{"formula": "an extra Hf atom in amorphous Zr41Si11N48", "case": "relaxed from the largest voids, mean over sites", "xc": "PBEsol on r2SCAN geometries", "remark": "the same calculation in r2SCAN missed its lab check; a learned potential made the glass; an estimate, as the glass settled further at some sites; single hops understate the barrier to diffusion", "solution energy at the easiest hop's saddle against bulk Hf [eV]": 0.41}